Calculated properties

formula  symmetry  system  method  remark  result
the reaction chain-C6* → CCCCC* + C* on Si-terminated TaSi2(10-12)  -  chain-C6: a chain of bare carbon atoms  harmonic transition-state theory on rev-vdW-DF2  this method missed its lab check on barriers; the surface itself rearranges  log₁₀ of the forward rate constant kf (s⁻¹) at 200 °C -6.5; log₁₀ of the forward rate constant kf (s⁻¹) at 300 °C -3.0; log₁₀ of the forward rate constant kf (s⁻¹) at 400 °C -0.5; 300 °C reverse rate constant per site at unit coverages, log10(k/s⁻¹) 4.1
amorphous InGaZnO4  -  Zn atom (bonded to 4 O; 2.99 Å from the defect) at an O vacancy (charge +2; the missing O was bonded to 1 In and 2 Ga; nearest metals In at 2.1 Å, Ga at 2.6 Å, Ga at 2.7 Å, Ga at 2.8 Å and Zn at 3.0 Å)  HSE06 on r2SCAN geometries  such values missed their lab check; a learned potential made the glass; includes a lasting rearrangement of the glass  ⁶⁷Zn NQCC (C_Q) 31.6 MHz
quartz (silicon(IV) oxide)  P3₂21  (F_O + Hᵢ) complex, charge -1, spin 1/2, about C1 symmetry, nucleus: Si with 3 O at 1.64 to 1.66 Å, 1 H at 1.82 Å and 1 Si at 2.58 Å, with the most spin  DD-PBE0 on HSE06 geometries  this charge is never the stable one; the isotropic part lacks core polarization  Fermi-contact hyperfine coupling a for silicon-29 -792 MHz; silicon-29 dipolar hyperfine coupling constant (A∥ − A_iso)/2 -39.2 MHz
gaseous CuCl(py)  -  name: chloro(pyridine)copper  ωB97M-V without VV10//ωB97X-D3(BJ)  -  dipole moment 10.73 D